{"formula": "Sc₄GeSe₃", "sg": "I4/mmm", "xc": "r2SCAN", "density [g/cm³]": 4.94, "energy above competing phases [meV/atom]": -3, "states at Fermi level [per eV per atom]": 0.41}
{"formula": "Au₃SeF", "sg": "P2₁/c", "xc": "r2SCAN+rVV10", "density [g/cm³]": 12.58, "energy above competing phases [meV/atom]": 54, "cohesive energy [eV/atom]": 3.44, "states at Fermi level [per eV per atom]": 0.16}
{"formula": "Na₂MgMn₂P₂H₂", "sg": "Cmce", "xc": "r2SCAN", "density [g/cm³]": 3.03, "cohesive energy [eV/atom]": 2.99}
{"formula": "GeTeSe₄", "sg": "R3̄m", "xc": "r2SCAN+rVV10", "density [g/cm³]": 5.22, "energy above competing phases [meV/atom]": 137, "cohesive energy [eV/atom]": 2.92, "states at Fermi level [per eV per atom]": 0.23}
{"formula": "Mn₅TeCl₉", "sg": "P2₁2₁2", "xc": "r2SCAN+rVV10", "density [g/cm³]": 3.56, "energy above competing phases [meV/atom]": 38, "cohesive energy [eV/atom]": 3.61}
{"formula": "MoReC", "sg": "Pna21", "xc": "r2SCAN", "density [g/cm³]": 13.49, "energy above competing phases [meV/atom]": 190, "cohesive energy [eV/atom]": 6.85, "states at Fermi level [per eV per atom]": 0.61}
{"formula": "Cd₄Zn₇CoMo₁₂O₄₈", "sg": "P1", "xc": "r2SCAN+U", "density [g/cm³]": 1.78, "energy above competing phases [meV/atom]": 86}
{"formula": "Y₂BiNiO₆", "sg": "P1", "xc": "r2SCAN+U+rVV10", "density [g/cm³]": 7.12, "energy above competing phases [meV/atom]": 89}